First-principles data

- anatase-type ZrO2, yttrium replacing zirconium, 1/10 substitution: PBEsol net spin magnetization integrated over the cell 1 μ_B, largest local spin magnetic moment μ_spin 0.094 μ_B
- (010)-oriented cotunnite-type CaH2 surface (Pnma, orthorhombic), 8.9-Å-thick slab: r²SCAN ionization potential (IP) 4.69 eV